FeAuO$_2$ (R$\bar{3}$m, no. 166), temperature: 300 by hybrid DFT (HSE06) -> relative contribution of four-phonon processes to the scattering of heat-carrying modes at 300 K, from the Boltzmann transport equation with HSE06 16.5 %, phonon MFP at 50% of cumulative κ$_L$ at 300 K from the HSE06 Boltzmann transport equation 89.9 nm
ordered Hf$_{0.5}$Ti$_{0.5}$B$_2$ (P6/mmm, no. 191) by DFT (r2SCAN) -> line resistivity at 8 nm linewidth and 300 K (square cross-section, r2SCAN) 26.5 micro-ohm cm